PBEsol gives a neutral C vacancy in Ti2CN (R-3m) (32-atom cell, from the pure elements) (remark: doubtful: it includes the strain energy of another functional's geometry) a defect formation enthalpy ΔHf of 1.04 eV. MACE-MPA-0 (machine-learned potential) gives CoNiCuSn (No. 11) a VRH shear modulus G of 49.82 GPa, an aggregate Young's modulus Y (VRH) of 134.2 GPa, a Poisson's ratio (Hill) of 0.346, an aggregate compressional wave velocity VP of 4.764 km s⁻¹, a polycrystalline shear wave velocity of 2.309 km s⁻¹ and a θD from elastic constants of 325.9 K. PBE0@PBE predicts that the (11-20) Al2CS surface (No. 160) (8.6 Å thick) has a theoretical band gap Eg of 2.11 eV. WC gives In3GaO6 (No. 146) a mean atomic volume of 12.2 Å³ per atom.